Calculated properties

trigonal CoAl2F9 (cobalt aluminum fluoride) [P-3m1] by r2SCAN meta-GGA => equilibrium crystal shape (ECS) flatness 1, percentage area of the main crystallographic form in the equilibrium habit 50 %, ⟨γ⟩_Wulff 0.704 J m⁻², nanoparticle formation energy (size 5 nm) -3.186 eV per atom